Q: What does r2SCAN meta-GGA give for Ti8C3N4 (C2/m)?
A: The bulk modulus B is 256 GPa.

Q: What does r2SCAN+rVV10 give for monoclinic BiFr₃NaPt₂Sb₃ (Pm)?
A: The bulk modulus B is 15 GPa.

Task: estimate the r2SCAN meta-GGA result for tetragonal cobalt silicide (Co₂Si) (I4/mcm).
Answer: bulk modulus B 208 GPa

Q: What does r2SCAN meta-GGA give for rhombohedral intermetallic CoPdCu₃Zn₃ (R3m)?
A: The bulk modulus B is 146 GPa.